DFT results

Compound  Symmetry  Case  Theory  Remark  Result
Fr4OCl2 (100) surface  #139  d_slab = 11.6 Å  HSE06  -  calculated band gap 1.6 eV
Ag3SF2 (010) surface  #71  d_slab = 4.9 Å  MS-B86bl  doubtful  work function 5.0 eV
Ca3Mg4Sc  #123  europium atom occupying a calcium lattice site (Eu_Ca) (next to 5 Ca, 8 Mg and 1 Sc), 1/12 substitution  HSE06  -  density of states within about 0.4 eV of the Fermi level 0.669 states/eV per atom; spin polarisation near the Fermi level 1.06 %; net spin moment of the cell 6.925 μB; largest spin moment on one atom 7.122 μB
La3Fe2N3P2  I4/mmm  (100) surface, 5.6 Å film  r²SCAN  -  density of states within about 0.2 eV of the Fermi level 0.314 states/eV per atom; spin polarisation near the Fermi level 29.01 %; largest spin moment on one atom 2.422 μB
zinc-blende SiGe  -  beryllium atom occupying a silicon lattice site (Be_Si), 1/16 substitution  MACE-MPA-0 (machine-learned potential)  -  substitution energy 0.6 eV
RuCuAl3  #107  cobalt atom occupying a ruthenium lattice site (Co_Ru), 1/5 substitution  PBEsol  -  lattice constant a 3.108 Å; lattice constant c 13.89 Å; mean distance from the doped site to its 14 nearest neighbours 2.745 Å; change in volume per atom -0.666 %
Ta4NbMo3  #47  neutral vacancy on the tantalum sublattice (V_Ta) (next to 6 Mo, 2 Nb and 6 Ta), cell size N_atoms = 32  r²SCAN  -  mean outward shift of the defect site's first shell of neighbours -0.039 Å; largest shift of a host atom 0.180 Å
La2Ni3Si2 (100) surface  #12  d_slab = 9.5 Å  r²SCAN  -  surface energy 1.2 J/m²